DFT results

TiReS2Se2 (space group P-6m2) by DFT-LDA → density of states within about 0.2 eV of the Fermi energy 0.585 states/eV per atom